First-principles data

We ran HSE06-D3(BJ)//r2SCAN+rVV10 on the reaction O-SnMe3* + NH3 → O-SnMe2(NH2)* + CH4 (co-reactant's ligand exchange; following O-H* + SnMe4 → O-SnMe3* + CH4; the grafted Sn is bonded to one O of the surface) on α-cristobalite SiO2(101) with 4.9 single silanols per nm² (1.63 nm² cell) (remark: r2SCAN+rVV10 missed its lab check on barriers; a higher saddle may lie on the way) and found that its ΔE‡ relative to the adsorbed reactants is 1.78 eV, its energy of the transition state with respect to the infinitely separated reactants is 1.11 eV and its reverse activation energy (largest rise from a minimum to a saddle point) is 1.80 eV.